Computed values

Q: What does r2SCAN meta-GGA give for GaRu3 (Fm-3m, #225)?
A: The density of states within about 0.2 eV of the Fermi level is 0.910 states/eV per atom, the mean Fermi velocity is 2.583 10⁵ m/s, the spin polarisation near the Fermi level is 29.31 % and the largest spin moment on one atom is 1.602 μB.

Q: What does SevenNet-l3i5 (machine-learned potential) give for N3VW2 (R32, #155)?
A: The bulk modulus is 330 GPa.

Task: estimate the PBE0@PBE result for O6Pb2SeTe (Pm, #6).
Answer: calculated band gap 4.3 eV

Q: What does EAM (force field) give for Co2FeNi (R-3m, #166)?
A: The elastic constant C44 is 49.36 GPa, the Poisson's ratio (Hill average) is 0.344, the longitudinal speed of sound in a polycrystal is 5.271 km/s, the transverse speed of sound in a polycrystal is 2.569 km/s and the elastic Debye temperature is 384.6 K.

Q: What does DFT (PBEsol) give for Ge3Si7 (Imm2) (at 4 GPa)?
A: The calculated smallest direct gap is 0.252 eV.

Task: estimate the DFT (PBE) result for CdO6Sn2Zn (Cm, #8) (uniaxial [001] strain of -0.75%).
Answer: calculated band gap 1.0 eV

Q: What does LDA+U give for BaCuO5RuY (P4mm, #99)?
A: The density of states within about 0.2 eV of the Fermi level is 0.430 states/eV per atom and the largest spin moment on one atom is 0.000 μB.

Task: estimate the PBE0@PBE result for AsGaLuP (Pmm2, #25) ((010) biaxial strain, ε_∥ = +1.6%, ε_⊥ = 0) (remark: doubtful: the step to a band edge, which was taken from another method's bands, may not hold here).
Answer: calculated band gap 1.6 eV